DFT (r2SCAN) gives Li₃CuB₃O₇ in P1̄ a bulk modulus of 62 GPa.
DFT (r2SCAN) predicts that NdPtIn in P-62m has a bulk modulus of 102 GPa.
DFT (r2SCAN) predicts that MoSi2-type Ti₂Zn has a bulk modulus of 122 GPa.
DFT (r2SCAN) predicts that Hf₄CO in P2₁/c has a bulk modulus of 181 GPa.
DFT (r2SCAN) gives FeCo₄In₅ in P4/mmm a bulk modulus of 102 GPa.
DFT (r2SCAN) gives ScMoSi in P6̄2m a bulk modulus of 147 GPa.
DFT (r2SCAN) predicts that SrZrP₂ in R3̄m has a bulk modulus of 81 GPa.
r2SCAN+rVV10 predicts that VCo₂B₄ in Immm has a bulk modulus of 315 GPa.